DFT results

| Crystal | Case | Functional | Remark | Result |
|---|---|---|---|---|
| a regular Si-O bond near the interface of SiO2 on Si0.75Ge0.25(001) strained to Si | 0.6 Å into the Si0.75Ge0.25 from interface 1, total charge 0, reaction: Si-O + H2O → Si-OH + H-O | HSE06 + transition-state theory with a kT/h prefactor | one path at one site in one model; not checked against measurements | log10 k_f (k_f in s⁻¹, ZPE-corrected) at 125 °C -5.2; log10 k_f (k_f in s⁻¹, ZPE-corrected) at 400 °C 2.4 |
| ordinary near-interfacial Si-Si bond in atomistic model 3 of SiO₂ on a Si(001) substrate | 1.6 Å into the Si from interface 1, total charge 0, reaction: Si-Si + H2 → Si-H + H-Si | r²SCAN + transition-state theory with a kT/h prefactor | one path at one site in one model; the reactants have a lower arrangement; not checked against measurements | log10 k_f (k_f in s⁻¹, ZPE-corrected) at 125 °C -6.0; log10 k_f (k_f in s⁻¹, ZPE-corrected) at 400 °C 1.9 |
| •Si≡O_3 centre near the polar-face 4H-SiC/SiO₂ interface | 4.6 Å into the amorphous SiO2 from interface 1, the Si face, (0001), of 4H-SiC against SiO2, total charge 0, reaction: Si-H + H′2 → Si-H′ + HH′ | RPBE + transition-state theory with a kT/h prefactor | one path at one site in one model; the same calculation in HSE06 missed its lab check | log10 k_f (k_f in s⁻¹, ZPE-corrected) at 125 °C -23.3; log10 k_f (k_f in s⁻¹, ZPE-corrected) at 400 °C -8.3; log10 of the ZPE-corrected reverse rate constant in s⁻¹ at 125 °C -22.9; log10 of the ZPE-corrected reverse rate constant in s⁻¹ at 400 °C -8.1 |
| a regular O atom near the interface of amorphous SiO2 on amorphous InGaZnO4 (model 2) | 5.7 Å into the amorphous SiO2 from interface 1, total charge +1, reaction: O-H → H on another O, sought towards the channel's middle | HISS + transition-state theory with a kT/h prefactor | one path at one site in one model; may include a change elsewhere in the stack; not checked against measurements | log10 k_f (k_f in s⁻¹, ZPE-corrected) at 125 °C 0.7; log10 k_f (k_f in s⁻¹, ZPE-corrected) at 400 °C 5.9; log10 of the ZPE-corrected reverse rate constant in s⁻¹ at 125 °C -1.0; log10 of the ZPE-corrected reverse rate constant in s⁻¹ at 400 °C 4.9 |